First-principles data

tetragonal AlB2As3 (I-4m2) by AFQMC -> cohesive energy per atom 4.200 eV/atom